DFT results

Crystal; Symmetry; System; Theory; Result
Fe3Pd2Pt2Ni2; #8; -; EAM (force field); bulk modulus K 184 GPa
Mg3CdSc6Ag2; #107; -; MACE-MPA-0 (machine-learned potential); ΔHf -0.16 eV/atom
BaSr2CrF8; #2; -; GGA-PBEsol; "computed largest Eg near the Fermi energy 1.976 eV; computed energy of the lowest unoccupied state relative to the highest occupied state 1.976 eV"
YScAgCu; P4mm; Cd substituting for Cu, 1 in 8; GGA-PBEsol; density of states N(E) averaged over approximately EF ± 0.4 eV 0.867 states/eV per atom